DFT results

DFT (r2SCAN) predicts that ScNi2 (Fd-3m) (elements: metals) has a minimum site-exchange energy of two unlike atoms of 2.02 eV.

DFT (r2SCAN) gives MnFe3SiSe2Cl2 (#156) (elements: metals) a minimum site-exchange energy of two unlike atoms of 0.98 eV.

DFT (r2SCAN) gives Cu3MoAsSe3 (#36) (elements: metals) (remark: another defect is cheaper) a minimum site-exchange energy of two unlike atoms of 2.56 eV.

DFT (r2SCAN) predicts that YIrSi (#198) (elements: metals) has a minimum site-exchange energy of two unlike atoms of 2.77 eV.

r²SCAN+rVV10 gives ordered WTe0.5Se1.5 (#187) (elements: metals) a minimum site-exchange energy of two unlike atoms of 6.71 eV.

r²SCAN+rVV10 predicts that TlDyS2 (#166) has a minimum site-exchange energy of two unlike atoms of 2.96 eV.

DFT (r2SCAN) predicts that Co2HfGe (P63/mmc) has a minimum site-exchange energy of two unlike atoms of 1.26 eV.

DFT (r2SCAN) predicts that ThMg2Si2 (#164) (elements: metals) has a minimum site-exchange energy of two unlike atoms of 3.00 eV.